Q: What does r²SCAN-L give for Zn2Ga (P-3m1)?
A: The calculated bandgap energy is 0.00 eV.

Q: What does DD-PBE0 give for ZnBr3 (C2) (at the lattice parameters of HgBr3)?
A: The calculated bandgap energy is 4.76 eV.

Q: What does MS-PBEl give for Y5RuAl4 (P4/mmm) (remark: doubtful: it includes the strain energy of another functional's geometry)?
A: The enthalpy of formation is -0.42 eV/atom.

Q: What does N12 give for NbO (Pm-3m) (uniaxial ε_[111] = +1%, ε⊥ = 0)?
A: The lowest optical phonon frequency at Γ (imaginary shown as negative) is 180.4 cm⁻¹.